DFT results

CdH2 (Pbcn) was studied in DFT (r2SCAN), where its electron effective mass m* equals 0.27 m_e.

Within hybrid DFT (HSE06), Hf2AlC MAX phase is found to have a K_0 of 144 GPa.

Within DFT (PBEsol), ordered YSc0.5In0.5N2 (No. 5) is found to have a hole effective mass (harmonic mean over directions) of 0.356 m_e and an energy difference ΔE with respect to the Pmmm ordered configuration of -15.60 meV per atom.

NbZrN2 (No. 12) was studied in DFT-LDA, where its DOS near E_F (about ±0.4 eV) equals 0.381 states/eV per atom.

TiNi3SiGe (No. 187) was studied in DFT (r2SCAN), where its volume equals 12.4 Å³/atom.

Within hybrid DFT (HSE06), CsK2MnSe4 (No. 121) (ferromagnetic alignment) is found to have a net spin moment of 0.25 μB per atom.

Within GFN1-xTB (tight binding), In4GaScN6 (No. 143) is found to have a Hill shear modulus of 26.61 GPa, a VRH Young's modulus of 71.55 GPa, a stiffness matrix element C11 of 124.5 GPa, a stiffness matrix element C12 of 66.45 GPa, a stiffness matrix element C13 of 42.67 GPa and a stiffness matrix element C33 of 137.8 GPa.

ordered Sc3Mg0.5Zn0.5O (No. 225) (biaxially strained by +1.6% in the (110) plane) was studied in DFT (r2SCAN), where its volume equals 17.6 Å³/atom.

Within rVV10, C2H2N2Se (No. 62) is found to have a hole effective mass (harmonic mean over directions) of 2.377 m_e.

Within DFT (r2SCAN), PuSi (Fm-3m) (remark: not the ground state; doubtful; without LO-TO splitting) is found to have a highest phonon wavenumber at q = 0 (without LO–TO splitting) of 217 cm^-1.

TlNa4Cl5 (No. 71) was studied in vdW-DF-cx, where its K_0 equals 24 GPa.

La4GePTe2 (No. 74) (46% unlike-species pairs, Imma ordering) was studied in hybrid DFT (HSE06), where its computed band gap equals 0.00 eV.

Y6Sc2O (Fm-3m) was studied in MACE-MPA-0 (machine-learned potential), where its volume equals 26.8 Å³/atom.

Within DFT (r2SCAN), MnAu8Cu2 (No. 12) is found to have a DOS near E_F (about ±0.4 eV) of 0.289 states/eV per atom, a near-E_F spin polarization of -3.83 % and a maximum atom-resolved spin moment of 4.374 μ_B.

MnCo2Pb (No. 225) (+0.75% uniaxial deformation along [001]) was studied in DFT (r2SCAN), where its net spin moment equals 1.39 μB per atom.

Within DFT (r2SCAN), ordered Zn0.5Hg0.5S0.5Se0.5 (No. 156) (biaxially strained by -3% in the (10-10) plane) is found to have a computed minimum direct energy gap of 0.718 eV.

Sr2GePtO6 (No. 225) was studied in PET-OMAD-S (machine-learned potential), where its polycrystalline P-wave velocity equals 6.106 km s⁻¹, its polycrystalline transverse sound velocity equals 3.475 km s⁻¹ and its Debye characteristic temperature from elastic data equals 506.1 K.

Mn2Ti2CSi2 (No. 139) was studied in DFT (PBEsol), where its computed band gap equals 0.00 eV.

AgFeIr2 (Fm-3m) was studied in DFT (PBEsol) (remark: without LO-TO splitting), where its highest phonon wavenumber at q = 0 (without LO–TO splitting) equals 227 cm^-1.

Within optPBE-vdW, Ta2Rh2GaAl (P-6m2) is found to have a DOS near E_F (about ±0.2 eV) of 0.555 states/eV per atom.

Within EAM (force field), WCu5 (P-62m) is found to have a lowest zone-center optical phonon frequency (negative if imaginary) of 52.08 cm^-1.

Within GW (G0W0 from r²SCAN), Zn2LaBiO6 (No. 148) (strained +5.4% in shear between [11-20] and [1-100]) is found to have a computed minimum direct energy gap of 3.640 eV.

Within hybrid DFT (HSE06), Cu2CdGeS3Se (No. 8) is found to have a Debye characteristic temperature from elastic data of 293.2 K.

Within hybrid DFT (HSE06), Zn2Pb3S3Se2 (No. 166) is found to have a computed band gap of 0.58 eV.